{"compound": "single Se atom on a pristine freestanding hexagonal SiO2 bilayer", "system": "in its as-landed position", "method": "r²SCAN+rVV10", "computed gap between the highest occupied and lowest unoccupied states at Γ for a sheet supercell of 84 atoms [eV]": 1.04}
{"compound": "H2/SiO2 (single molecule on a pristine free-standing hexagonal bilayer)", "system": "physically adsorbed", "method": "r²SCAN+rVV10", "computed gap between the highest occupied and lowest unoccupied states at Γ for a sheet supercell of 84 atoms [eV]": 6.10}
{"compound": "one HCl molecule on free-standing monolayer h-BN with a triangular nine-atom hole (six B and three N) whose 9 rim atoms each carry one H", "system": "physically adsorbed", "method": "HSE06-D3(BJ) on r²SCAN+rVV10 geometries", "remark": "the molecule can also react with the sheet", "computed gap between the highest occupied and lowest unoccupied states at Γ for a sheet supercell of 96 atoms [eV]": 5.46}
{"compound": "free-standing pristine monolayer InSe", "system": "in a periodic sheet of 64 atoms", "method": "HSE06-D3(BJ) on r²SCAN+rVV10 geometries", "computed gap between the filled and empty levels at Γ [eV]": 2.51}
{"compound": "atomic carbon (one atom) on a freestanding monolayer h-BN nanosheet with a single N-site vacancy", "system": "the relaxed defect's two sides differ, and one is called the upper, where it lands from below", "method": "r²SCAN+rVV10", "computed gap between the highest occupied and lowest unoccupied states at Γ for a sheet supercell of 71 atoms [eV]": 1.40}
{"compound": "one Ne atom on free-standing monolayer 1H-WS2 with two S vacancies, one in each face and as close as they can be", "system": "transition-state structure for through-plane transport", "method": "HSE06-D3(BJ) on r²SCAN+rVV10 geometries", "remark": "bonds of the sheet break open; new bonds form within the sheet", "computed gap between the highest occupied and lowest unoccupied states at Γ for a sheet supercell of 79 atoms [eV]": 0.82}
{"compound": "one He atom on free-standing monolayer 1T-HfS2 with one S vacancy in the upper face", "system": "in its physisorption well on the upper side", "method": "HSE06-D3(BJ) on r²SCAN+rVV10 geometries", "computed gap between the highest occupied and lowest unoccupied states at Γ for a sheet supercell of 47 atoms [eV]": 0.36}